DFT results

Formula & System & Theory & Remark & Base-10 logarithm of the equilibrium fractional coverage of the intact adsorbate at 250 °C, without reactions \\
\hline
amorphous SiO$_{2}$ film surface with an areal OH density of 4.1/nm² & bis(ethylcyclopentadienyl)ruthenium adsorbed on a full inhibitor layer of CF3COOH (bound by CF3COOH + OH* → C2O2F3* + H2O; 3.4 per nm²), less one molecule per cell,, 1.45 nm² slab cell, gas phase at 10 Pa & transition-state theory on rev-vdW-DF2//r²SCAN+rVV10 & not checked against measurements; one patch of a glass that a learned potential made; the slab has a lower form; with estimated vibrations & -8.2 \\